With r2SCAN+rVV10, we obtain for W3Te2Se4 (P-6m2) (remark: without LO-TO splitting) a highest optical phonon frequency at Γ of 302 cm⁻¹.